At the r2SCAN-D4//ωB97X-D3(BJ) level, the gas-phase dissociation SeMe(NCO) → Se(NCO) + CH3 (remark: not checked against measurements) shows a bond dissociation energy at 0 K of 2.40 eV. At the CCSD(T)//ωB97X-D3(BJ) level, Cr(CO)3(g) dissociating to Cr(CO)2(g) and CO(g) (remark: not checked against measurements; a ground state's spin is unsure) shows a bond dissociation energy at 0 K of 1.36 eV.